With r²SCAN+U, we obtain for SrMg30CoO32 (P4/mmm) an average Sr Bader charge of 1.46 e, an average Mg Bader charge of 1.74 e, an average Co Bader charge of 1.32 e and an average O Bader charge of -1.72 e.
With r2SCAN, we obtain for BaMg5Al2 (Immm) an average Ba Bader charge of 1.16 e, an average Mg Bader charge of 1.06 e and an average Al Bader charge of -3.23 e.
With r2SCAN, we obtain for ordered Ba0.2Ca0.8Au (P4/mmm) an average Ba Bader charge of 1.17 e, an average Ca Bader charge of 1.39 e and an average Au Bader charge of -1.35 e.
With r2SCAN, we obtain for MoNiIr2 (Pmmn) an average Mo Bader charge of 1.13 e, an average Ni Bader charge of 0.06 e and an average Ir Bader charge of -0.60 e.